{"formula": "low-density amorphous InGaZnO₄ (5.53 g/cm³)", "case": "O atom (bonded to 3 In at 2.06 to 2.23 Å), defect-free, quenched sample 7", "xc": "LAK on r2SCAN geometries", "remark": "such values missed their lab check; a learned potential made the glass", "C_Q (e²qQ/h) of ¹⁷O [MHz]": 4.02}
{"formula": "substitutional S at a lattice site 3.9 Å below the stepped Ru(101̄5) surface", "xc": "BEEF-vdW on rescaled rev-vdW-DF2 geometries", "remark": "the same calculation in rev-vdW-DF2 missed its lab check on pure metals", "E_f(S_Ru) referenced to H₂S(g) − H₂(g) and solid Ru [eV]": 1.90}
{"formula": "α-cristobalite SiO₂(101) surface with 4.9 single silanol groups/nm²", "case": "reaction O-H* + TiF4 → O-TiF3* + HF (first ligand exchange), 1.63 nm² cell", "xc": "r2SCAN+rVV10", "highest occupied level of the slab relative to the vacuum level before the reaction [eV]": -8.31, "lowest unoccupied orbital energy of the unreacted slab on the vacuum scale [eV]": -1.59, "μ_z(TS) − μ_z(initial surface) per cell with z pointing out of the surface [e Å]": -0.37}
{"formula": "T-phase (P42/nmc) HfO₂ (001) film with 6 layers of metal ions and vacuum on both sides", "case": "indexed on a 3.6 × 3.6 × 5.2 Å cell, with 2 NH3 taken up on each face per 25 Å² cell", "xc": "r2SCAN+rVV10", "remark": "not checked against measurements; the lowest empty level may be a vacuum state; it may have no barrier to the lower form; sensitive to the arrangement of H; only metastable; the k-mesh can miss a band edge", "E_ea averaged over the two sides [eV]": 0.55, "calculated bandgap energy (counting any surface states) [eV]": 3.8}